Task: estimate the r2SCAN result for BaHg2Sb2 (P-3m1).
Answer: K_0 39 GPa

Task: estimate the r2SCAN result for copper germanium selenide (C2).
Answer: crystal density 5.56 g/cm^3, cohesive energy per atom 3.45 eV/atom and DOS at the Fermi level 0.107 per eV per atom
In the lab, Cu2GeSe3 (tetragonal) shows a density of 5.57 g/cm³ (directly measured).

Q: What does r2SCAN give for Nb2CN (R-3m)?
A: The total magnetic moment per atom is 0.00 μB per atom.

Task: estimate the PBE result for Ti2MoIr3Ga3 (P63/mcm).
Answer: formation enthalpy -0.53 eV/atom

Q: What does r2SCAN+rVV10 give for MnRhPt2 (P4/mmm)?
A: The maximum on-site magnetic moment is 3.97 μB, the spontaneous magnetization is 0.00 T, the abs(P(E_F)) is 0.0 % and the E(lowest non-FM order) − E(FM) is -60 meV per magnetic atom.

Q: What does r2SCAN give for dipotassium monoxide (P21/c)?
A: The crystal density is 2.35 g/cm^3 and the cohesive energy per atom is 2.64 eV/atom.
In the lab, K2O (Fm-3m) shows a cohesive energy of 791 kJ/mol (atomization energy of the solid, per formula unit). In the lab, K2O (fluorite, Fm-3m) shows a density of 2.33 g/cm³ (X-ray).

Task: estimate the r2SCAN+rVV10 result for Ba4Bi2O (I4mm).
Answer: mean atomic volume 37.1 Å³/atom

Task: estimate the PBE result for bismuth sesquioxide (Pccn).
Answer: crystal density 7.71 g/cm^3, formation energy ΔE_cp relative to the most competing phases 15 meV/atom and cohesive energy per atom 4.06 eV/atom
In the lab, Bi2O3 (P21/c) shows a cohesive energy of 3.61 eV per atom (heats of formation). In the lab, Bi2O3 (α (bismite), P21/c) shows a density of 9.371 g/cm³ (298 K, X-ray density).

Task: estimate the r2SCAN result for HfNb3Ge (I4/mmm).
Answer: mean atomic volume 18.3 Å³/atom

Q: What does HSE06 give for Ag2ZnHfTe4 (P-42m)?
A: The calculated min. direct gap is 2.57 eV.

Task: estimate the PBE0 result for LiPbGaF6 (P-31c).
Answer: formation enthalpy -2.78 eV/atom

Task: estimate the r2SCAN result for Th2PaO6 (Immm).
Answer: total magnetic moment per atom 0.00 μB per atom

Q: What does r2SCAN+rVV10 give for dilithium cuprate (Immm)?
A: The crystal density is 3.79 g/cm^3, the formation energy ΔE_cp relative to the most competing phases is -28 meV/atom and the cohesive energy per atom is 4.19 eV/atom.
Experimentally, it has a density of 3.68 g/cm³ (single crystal, X-ray diffraction).

Q: What does r2SCAN+rVV10 give for MnGeTe3 (R-3)?
A: The formation enthalpy is -0.27 eV/atom.

Task: estimate the r2SCAN result for Cs2Ba3Sn12 (P-31m).
Answer: formation enthalpy -0.39 eV/atom

Q: What does PBE give for Hf3Pt (Cmcm)?
A: The total magnetic moment per atom is 0.00 μB per atom.

Task: estimate the r2SCAN+U result for TlBa2NiO5 (Imma).
Answer: crystal density 6.97 g/cm^3, formation energy ΔE_cp relative to the most competing phases 43 meV/atom and DOS at the Fermi level 0.03 per eV per atom

Task: estimate the r2SCAN result for SrGaTaO5 (C2/c).
Answer: formation enthalpy -2.95 eV/atom

Task: estimate the rev-vdW-DF2 result for disulphur dinitride (P21/c).
Answer: crystal density 2.35 g/cm^3 and formation energy ΔE_cp relative to the most competing phases 674 meV/atom
Measurements on it find a density of 2.24 g/cm³ (monoclinic, 291 K).

Task: estimate the r2SCAN+U result for Cr2V2O7 (P-1).
Answer: maximum on-site magnetic moment 2.41 μB, spontaneous magnetization 0.85 T and E(lowest non-FM order) − E(FM) 5 meV per magnetic atom

Q: What does r2SCAN give for FeRh2Zn (Fm-3m)?
A: The crystal density is 10.24 g/cm^3, the formation energy ΔE_cp relative to the most competing phases is -27 meV/atom, the cohesive energy per atom is 4.65 eV/atom and the DOS at the Fermi level is 0.37 per eV per atom.

Q: What does r2SCAN+U give for In3PO4 (R3)?
A: The crystal density is 5.12 g/cm^3 and the formation energy ΔE_cp relative to the most competing phases is 146 meV/atom.

Task: estimate the r2SCAN result for Mn2FeGe (P4/mmm).
Answer: crystal density 7.53 g/cm^3, formation energy ΔE_cp relative to the most competing phases 28 meV/atom, cohesive energy per atom 3.86 eV/atom and DOS at the Fermi level 0.59 per eV per atom

Task: estimate the r2SCAN result for KGd(SeO4)2 (P-3m1).
Answer: total magnetic moment per atom 0.58 μB per atom